DFT results

With PBE, we obtain for a Ta dopant on a Hf site (site 1 of 2) in monoclinic Hf2Si3C5 in #8 (on 1 of 6 sublattice sites) (remark: doubtful: it relaxed to a cell whose proportions differ from the given one's by over 8%) a net μ_spin per cell of 0.747 μ_B and a maximum local spin moment of 0.120 μ_B.
Calculations on a neutral Ge vacancy (site 1 of 2) in orthorhombic Ge3Si5 in #38 (+4.5% biaxial strain in the (001) plane, 32-atom supercell) with PBEsol0 (remark: doubtful) yield a net μ_spin per cell of 0.500 μ_B and a maximum local spin moment of 0.074 μ_B.
Calculations on a Ga dopant on a Si site in β-NaFeO2-type MgSiN2 (on 1 of 8 sublattice sites) with PBEsol (remark: doubtful: the moment doesn't fit the electron count, so bands are partly filled on this k-mesh) yield a net μ_spin per cell of 0.661 μ_B and a maximum local spin moment of 0.076 μ_B.
With LDA, we obtain for Se substituting for F in CaF2 in Fm-3m (1 in 16) a net μ_spin per cell of 1 μ_B and a maximum local spin moment of 0.460 μ_B.
Calculations on neutral interstitial Sb in trigonal GaAl5Sb6 in #156 (supercell size: 36 atoms) with PBE+D3 (remark: doubtful) yield a net μ_spin per cell of 0.332 μ_B and a maximum local spin moment of 0.088 μ_B.
With r2SCAN+D3(BJ), we obtain for a Nb dopant on a Hf site in trigonal HfSnS4 in #164 (on 1 of 4 sublattice sites) (remark: doubtful) a net μ_spin per cell of 1.006 μ_B and a maximum local spin moment of 0.616 μ_B.
Calculations on a neutral La vacancy in rhombohedral LaYAl2O6 in #155 (supercell size: 40 atoms) with optB86b-vdW yield a net μ_spin per cell of 2.984 μ_B and a maximum local spin moment of 0.284 μ_B.
Calculations on a neutral Mg vacancy (site 2 of 3) in monoclinic Mg5CdO6 in #12 (supercell size: 36 atoms) with RPBE yield a net μ_spin per cell of 2 μ_B and a maximum local spin moment of 0.217 μ_B.
With PBE+D3, we obtain for a neutral Si vacancy in β-Si3N4 (supercell size: 28 atoms) a net μ_spin per cell of 3.998 μ_B and a maximum local spin moment of 0.999 μ_B.
With MS2, we obtain for a Mn dopant on a B site in orthorhombic GaBNP in #31 (on 1 of 8 sublattice sites) a net μ_spin per cell of 2 μ_B and a maximum local spin moment of 1.793 μ_B.
Calculations on a P dopant on a S site in O3-type NaCrS2 in #166 (25% P substitution) with AM05 (remark: doubtful: the moment doesn't fit the electron count, so bands are partly filled on this k-mesh) yield a net μ_spin per cell of 5.25 μ_B and a maximum local spin moment of 2.987 μ_B.
Calculations on a C dopant on a N site (site 10 of 16) in triclinic Si5Ge7N16 in #1 (on 1 of 16 sublattice sites) with r2SCAN yield a net μ_spin per cell of 1 μ_B and a maximum local spin moment of 0.412 μ_B.
With PBEsol, we obtain for a C dopant on a N site (site 1 of 4) in orthorhombic Sc5InN6 in #65 (on 1 of 12 sublattice sites) (remark: doubtful) a net μ_spin per cell of 0.197 μ_B and a maximum local spin moment of 0.085 μ_B.
With r2SCAN+D4, we obtain for an O dopant on a Cl site (site 3 of 3) in trigonal Cs5RbCl6 in #164 (on 1 of 18 sublattice sites) a net μ_spin per cell of 1 μ_B and a maximum local spin moment of 0.963 μ_B.
Calculations on a neutral Mg vacancy (site 2 of 3) in monoclinic Mg6ZnO7 in #12 (supercell size: 42 atoms) with r2SCAN yield a net μ_spin per cell of 2 μ_B and a maximum local spin moment of 0.236 μ_B.
Calculations on a Ge dopant on an Al site (site 1 of 5) in trigonal InAl5N6 in #156 (6.67% Ge substitution) with PBEsol (remark: doubtful) yield a net μ_spin per cell of 0.122 μ_B and a maximum local spin moment of 0.008 μ_B.
With PBE+D3(BJ), we obtain for a neutral C vacancy (site 4 of 4) in C4Si in R-3m (70-atom cell) (remark: doubtful: the moment doesn't fit the electron count, so bands are partly filled on this k-mesh) a net μ_spin per cell of 2.444 μ_B and a maximum local spin moment of 0.552 μ_B.
Calculations on a F dopant on an O site (site 5 of 6) in orthorhombic HfTi3O8 in #38 (12.5% F substitution) with PBE (remark: doubtful: it relaxed to a cell whose proportions differ from the given one's by over 8%) yield a net μ_spin per cell of 1 μ_B and a maximum local spin moment of 0.525 μ_B.
Calculations on a Pd dopant on a Rh site in 3R-CuRhO2 (14.3% Pd substitution) with PBEsol (remark: doubtful: the moment doesn't fit the electron count, so bands are partly filled on this k-mesh) yield a net μ_spin per cell of 0.811 μ_B and a maximum local spin moment of 0.402 μ_B.
With rev-vdW-DF2, we obtain for a neutral W vacancy in 2H-WSe2 in P63/mmc (24-atom cell) (remark: doubtful: the moment doesn't fit the electron count, so bands are partly filled on this k-mesh) a net μ_spin per cell of 0.747 μ_B and a maximum local spin moment of 0.098 μ_B.
Calculations on a neutral K vacancy in KNbO3 in Amm2 (30-atom cell) with PBE (remark: doubtful) yield a net μ_spin per cell of 0.210 μ_B and a maximum local spin moment of 0.024 μ_B.
Calculations on a neutral Ti vacancy (site 2 of 2) in BaSrTi2O6 in Cm (30-atom cell) with revPBE yield a net μ_spin per cell of 4 μ_B and a maximum local spin moment of 0.688 μ_B.
Calculations on a neutral Nb vacancy in Li2TaNbO6 in R3 (40-atom cell) with AM05 yield a net μ_spin per cell of 5 μ_B and a maximum local spin moment of 0.943 μ_B.
Calculations on a Ni dopant on a Zn site in trigonal MgZnO2 in #156 (on 1 of 9 sublattice sites) with PBEsol yield a net μ_spin per cell of 2.018 μ_B and a maximum local spin moment of 1.522 μ_B.
Calculations on Se substituting for Cl (next to 6 K) in K2NaCl3 in P-3m1 (1 in 12) with PBEsol yield a net μ_spin per cell of 1 μ_B and a maximum local spin moment of 0.492 μ_B.
With LDA, we obtain for a Sb dopant on a Mg site in trigonal MgCdTe2 in #156 (on 1 of 9 sublattice sites) (remark: doubtful: the moment doesn't fit the electron count, so bands are partly filled on this k-mesh) a net μ_spin per cell of 0.500 μ_B and a maximum local spin moment of 0.215 μ_B.
With vdW-DF-cx, we obtain for Fe substituting for Ga (next to 2 As and 2 Sb) in Ga3As2Sb in Imm2 (6.67% Fe) (remark: doubtful: the moment doesn't fit the electron count, so bands are partly filled on this k-mesh) a net μ_spin per cell of 3.196 μ_B and a maximum local spin moment of 2.799 μ_B.
Calculations on a Si dopant on a Ga site (site 4 of 4) in trigonal Ga4TeSeS2 in #156 (on 1 of 16 sublattice sites) with PBE+D3(BJ) (remark: doubtful) yield a net μ_spin per cell of 0.104 μ_B and a maximum local spin moment of 0.008 μ_B.
Calculations on a N dopant on an O site (6-fold site) in trigonal Mg2H2O3 in #164 (on 1 of 12 sublattice sites) with r2SCAN+D4 yield a net μ_spin per cell of 1 μ_B and a maximum local spin moment of 0.566 μ_B.
With PBEsol, we obtain for a neutral Ta vacancy in rhombohedral NaLiTaNbO6 in #146 (supercell size: 40 atoms) a net μ_spin per cell of 5 μ_B and a maximum local spin moment of 0.870 μ_B.
With r2SCAN+D3(BJ)-ATM, we obtain for a neutral Al vacancy (site 2 of 3) in InGa2Al3N6 in Pm (24-atom cell) a net μ_spin per cell of 3 μ_B and a maximum local spin moment of 0.592 μ_B.
Calculations on a Cl dopant on a Se site (site 1 of 3) in trigonal Zn4Se3Te in #156 (16.7% Cl substitution) with r2SCAN+D3(BJ) (remark: doubtful) yield a net μ_spin per cell of 0.225 μ_B and a maximum local spin moment of 0.076 μ_B.